Task: estimate the r2SCAN meta-GGA result for the (0001) surface of Sr10O(PO4)6 (No. 143).
Answer: specific surface energy 0.72 J/m2

Task: estimate the r2SCAN meta-GGA result for Zr5ZnPb3 (No. 193).
Answer: formation energy -0.44 eV atom⁻¹

Q: What does r²SCAN+U give for Bi7Cu16MnO32 (No. 5)?
A: The modulus of rigidity (G) is 48 GPa and the elastic modulus is 128 GPa.

Task: estimate the r2SCAN meta-GGA result for ReOs3 (P63/mmc).
Answer: modulus of rigidity (G) 271 GPa and elastic modulus 671 GPa

Task: estimate the DD-r²SCANH with spin-orbit coupling result for Sr2Hf7O16 (R-3).
Answer: theoretical energy band gap 7.11 eV

Task: estimate the r²SCAN+rVV10 result for CdGa4Sb4Se (No. 8).
Answer: density 5.59 g/cc, energy relative to the most stable decomposition products 26 meV per atom and E_coh 3.02 eV atom⁻¹

Q: What does r2SCAN meta-GGA give for Ni5S8 (No. 216) (remark: the magnetic order is undecided)?
A: The magnetization M is 0.00 μ_B/atom.

Q: What does r²SCAN+rVV10 give for GeSeS (No. 14)?
A: The formation energy is -0.34 eV atom⁻¹.

Q: What does HSE06 hybrid DFT give for AgInTe2 (I-42d)?
A: The theoretical energy band gap is 0.98 eV.
Experiment gives it a band gap of 0.96 eV (chalcopyrite).

Task: estimate the r2SCAN meta-GGA result for Tl3TaSe2S2 (Fmm2).
Answer: bulk modulus B 23 GPa

Task: estimate the r2SCAN meta-GGA result for the (21-31) surface of Mg4Zn12TeS15 (No. 160).
Answer: specific surface energy 0.76 J/m2

Task: estimate the r2SCAN meta-GGA result for PdIn31S32 (No. 8).
Answer: V/N 24.1 Å3/atom

Q: What does r2SCAN meta-GGA give for the (121) surface of YAP (yttrium orthoaluminate)?
A: The ionisation energy is 6.65 eV.

Task: estimate the the study of doping limits (r²SCAN+rVV10, against HSE06's band edges) result for NaGaTe2 (No. 140).
Answer: n-type Fermi-level pinning position below the conduction band edge -0.18 eV, Fermi-level limit for hole doping, measured upward from the top of the valence band -0.24 eV and lower of the n-type and p-type doping limits -0.24 eV

Q: What does HSE06 hybrid DFT give for bismuthinite (bismuth sulfide) (No. 62)?
A: The theoretical energy band gap is 1.98 eV.
Experimentally, it has a band gap of 1.3 eV (orthorhombic).

Q: What does r²SCANh give for Bi12GeO20 (No. 197)?
A: The theoretical direct gap Eg^dir is 4.00 eV, the bandgap calculated with spin–orbit coupling (SOC) is 3.31 eV, the density is 9.16 g/cc and the energy relative to the most stable decomposition products is -17 meV per atom.
When it is measured, the optical gap is 3.0 eV (approximate absorption edge) and the density is 9.22 g/cm³.